First-principles data

formula	space group	system	method	result
B8 aluminum monophosphide	-	silicon on the phosphorus site, 4.17% Si	r2SCAN meta-GGA	DOS within ~0.4 eV of E<sub>F</sub> 0.180 states/eV per atom
N<sub>3</sub>Ti<sub>4</sub>	I4/mmm, #139	carbon on the nitrogen site (site 2 of 2), 16.7% C	DFT (PBEsol)	DOS within ~0.4 eV of E<sub>F</sub> 0.546 states/eV per atom
AgCu<sub>2</sub>Ni	I4/mmm, #139	neutral copper antisite on the silver site, 32-atom cell	HSE06 hybrid DFT	DOS within ~0.4 eV of E<sub>F</sub> 0.274 states/eV per atom
Ge<sub>4</sub>Ir	P3<sub>1</sub>21, #152	scandium on the iridium site, 16.7% Sc	r²SCAN+SOC	DOS within ~0.4 eV of E<sub>F</sub> 0.293 states/eV per atom
Al<sub>2</sub>CrGa	I4/mmm, #139	tungsten on the chromium site, 1 in 8	HSE06 hybrid DFT	DOS within ~0.4 eV of E<sub>F</sub> 0.222 states/eV per atom; DOS spin polarization near E<sub>F</sub> -5.27 %; total magnetic moment per cell 1.338 μB; largest on-site spin moment 3.519 μB
La3Ru2	R-3c	Sr substituting for La, 1 in 18	HSE06 hybrid DFT	DOS within ~0.4 eV of E<sub>F</sub> 0.469 states/eV per atom
AgAu<sub>3</sub>Ga<sub>2</sub>Ti<sub>2</sub>	P4mm, #99	-	TM	DOS within ~0.4 eV of E<sub>F</sub> 0.612 states/eV per atom; DOS spin polarization near E<sub>F</sub> 6.50 %; largest on-site spin moment 0.681 μB
La<sub>4</sub>PdRh<sub>3</sub>	Cm, #8	-	LAK	DOS within ~0.4 eV of E<sub>F</sub> 0.449 states/eV per atom